First-principles data

| formula | system | theory | result |
|---|---|---|---|
| Pb-doped polar orthorhombic Hf0.5Zr0.5O2 (Pca2₁) with Pb on 9.38% of cation sites and charge-compensating vacancies on 4.69% of O sites | fully relaxed, one Zr15Hf14Pb3O61 SQS, lowest unconstrained polarization switching pathway found for 32 f.u. | r²SCAN+rVV10 | V/N_cation at the transition state 33.85 Å^3; theoretical energy band gap (at the transition state) 3.22 eV |
| Mg-doped polar orthorhombic HfO2 (Pca2₁) with Mg on 6.25% of cation sites and charge-compensating vacancies on 3.12% of O sites | zero stress, one Hf30Mg2O62 special quasirandom structure (SQS) | r²SCAN+rVV10 | cell volume per cation 33.07 Å^3; mean anion polar displacement (fluorite reference) 0.250 Å |
| antipolar orthorhombic (Pbca) HfO2 with Sc on 12.5% of the cation sites and F on 6.25% of the anion sites | stress-free, one quasi-random Hf28Sc4O60F4 cell | r²SCAN+rVV10 | cell volume per cation 32.92 Å^3 |
| antipolar orthorhombic (Pbca) HfO2 doped with 3.12 cat.% Sr, charge-compensated by oxygen vacancies on 1.56% of the O sites | epitaxially strained to the (111) plane of the polar phase at -2% biaxial strain, in its own lowest-energy orientation, single Hf31SrO63 SQS | r²SCAN+rVV10 | cell volume per cation 32.50 Å^3; σ_in-plane, mean (+ tensile, − compressive) -7.3 GPa |